Computed values

According to PBEsol ΔSCF on r2SCAN+rVV10 geometries, an N atom (in C9H24HfN3; bonded to 2 C and Hf; one of 3 alike) of the adsorbed product of the step O-H* + Hf(NEtMe)4 → O-Hf(NEtMe)3* + HNEtMe on α-cristobalite SiO2(101) with 4.9 single silanols per nm² (coverage 0.61 per nm²) (remark: its lab check passed, but had no case like this; the product may have lower forms) has a binding energy E_b of the nitrogen 1s level with respect to the vacuum level of the surface without adsorbates (calibrated to one measured line) of 403.12 eV.
At the PBEsol ΔSCF on r2SCAN+rVV10 geometries level, a surface N atom (bonded to 2 H and Si, and to Al of the adsorbate; donating an H bond to N; 0.1 Å below the adsorbate-free surface's top heavy atom) beside intact adsorbed AlCl3 on Si(100)(2×1) with 0.5 ML NH₂ and 0.5 ML H paired on each dimer, with NH₂ confined to one side of the row (at a coverage of 0.85/nm²) (remark: its lab check passed, but had no case like this) shows a binding energy E_b of the nitrogen 1s level with respect to the vacuum level of the surface without adsorbates (calibrated to one measured line) of 403.67 eV.
At the PBEsol ΔSCF on r2SCAN+rVV10 geometries level, a surface N atom (bonded to 2 H and Si, and to Hf of the adsorbate; donating an H bond to N; level with the adsorbate-free surface's top heavy atom; one of 2 alike) beside the adsorbed product of the step Hf-N-H* + WF6 → Hf-N-WF5* + HF (earlier: HfCl4 binds at N-H and loses Cl as HCl, then NH3 replaces the grafted group's Cl with NH2, releasing HCl (three times)) on β-Si₃N₄ (0001) facet functionalized with NH₂ at 6.0/nm² and NH at 6.0/nm² (at a coverage of 0.67/nm²) (remark: its lab check passed, but had no case like this; the product may have lower forms) shows a binding energy E_b of the nitrogen 1s level with respect to the vacuum level of the surface without adsorbates (calibrated to one measured line) of 402.59 eV and a N 1s core-level shift with respect to the substrate line of 2.04 eV.
According to PBEsol ΔSCF on r2SCAN geometries, an N atom (bonded to 4 Ti at 1.91 to 2.18 Å; 0.3 Å into the electrode from the electrode's outer plane) in a stack of monoclinic HfO₂(010) sandwiched between TiN(001) electrodes with an excess of 7.5 O atoms/nm² (remark: atoms' shifts narrowly missed their lab check; one small model of the interface) has a N 1s XPS peak position in binding energy (E_F = 0, calibrated to one measured peak) of 396.17 eV, a ΔBE (N 1s, vs. electrode-interior mean) of -1.12 eV, an initial-state component of the nitrogen 1s chemical shift from the mean peak position inside the electrode of -1.07 eV and a final-state contribution to the N 1s core-level shift relative to the mean line inside the electrode of -0.05 eV.